DFT results

With r2SCAN+rVV10, we obtain for the (001) face of stannite-type Cu2CdSiTe4 (remark: may be polar) a surface energy of 1.00 J/m2.
Calculations on LuAlO3 perovskite with DD-r2SCANH with spin-orbit coupling yield an excess of the least direct gap over the band gap by DD-r2SCANH of 0.00 eV.
With r²SCAN, we obtain for the (101) face of tetragonal UNi8 [I4/mmm] (no spin) a surface energy of 2.01 J/m2.
With r²SCAN, we obtain for trigonal ZnSnN2 [P3m1] a formation energy of 0.04 eV/atom.
Calculations on the (001) face of orthorhombic Sm2Pd5Cu5 [Pmmm] with r²SCAN yield a surface energy of 1.53 J/m2.
Calculations on orthorhombic KDyZnSe3 [Cmcm] with r2SCAN+rVV10 yield a density of 5.22 g/cm³ and an energy above competing phases of 18 meV/atom.
With HSE06 with spin-orbit coupling where it matters, at 300 K, we obtain for trigonal SmAgZnP2 [P3m1] (remark: without spin-orbit coupling) a density-of-states mass of the holes in HSE06 of 0.50 mₑ.
With TASK, we obtain for huntite-type YGa3(BO3)4 [R32] a calculated band gap of 6.81 eV.
Calculations on triclinic Bi7Ta3O18 [P1] with HSE yield a calculated band gap of 3.71 eV.
With r²SCAN, we obtain for tetragonal Ni12Pt3Al [P4/mmm] a bulk modulus of 215 GPa.
With r²SCAN, we obtain for a neutral oxygen vacancy in tetragonal VSbO4 [I41md] a change of the net moment by a vacancy of -2 μB.
Calculations on rhombohedral Ir2Pd3 [R-3m] with r²SCAN yield a density of 16.03 g/cm³, an energy above competing phases of 31 meV/atom, a cohesive energy of 5.28 eV/atom and a states at Fermi level of 1.26 per eV per atom.
Calculations on the (100) face of HT-TiPtGe [Pnma] with r²SCAN yield a surface energy of 1.86 J/m2.
Experimentally, Co2SiO4 (Imma) has a density of 5.044 g/cm³ (β, wadsleyite type, X-ray density). With r²SCAN, we obtain for β-Co2SiO4 a density of 5.10 g/cm³, an energy above competing phases of 67 meV/atom and a cohesive energy of 5.55 eV/atom.
Calculations on tetragonal Hf2Cu2In [P42/mnm] with r²SCAN yield a volume of 17.3 Å³/atom.
With r²SCAN, we obtain for the (10-1) face of monoclinic K4Na2Si6O15 [C2/c] a surface energy of 0.62 J/m2.
With r²SCAN, we obtain for Co5Ru11 [P4/mmm] (remark: the magnetic order is undecided) a magnetic moment of 0.10 μB/atom.
Calculations on cubic Ir7In [Fm-3m] with r²SCAN yield a formation energy of 0.01 eV/atom.
Calculations on cubic ThHf7O16 [Fm-3m] with r2SCAN0 yield a density of 10.81 g/cm³ and an energy above competing phases of 113 meV/atom.
In experiments on CaMoO3 (Pnma), the density is 5.171 g/cm³ (perovskite type, X-ray cell volume). With r2SCAN+U, we obtain for orthorhombic CaMoO3 a density of 5.10 g/cm³ and an energy above competing phases of 6 meV/atom.
With r²SCAN, we obtain for monoclinic Sc5O2 [C2/c] a volume of 16.7 Å³/atom.
With r2SCAN+rVV10, we obtain for Ba3Sn2O7 [I4/mmm] a calculated band gap of 2.66 eV.
With r²SCAN, we obtain for monoclinic MnBO3 [C2/c] a bulk modulus of 159 GPa.
Calculations on cubic Ho3TlN [Pm-3m] with r²SCAN yield a density of 11.00 g/cm³, an energy above competing phases of -78 meV/atom and a states at Fermi level of 0.36 per eV per atom.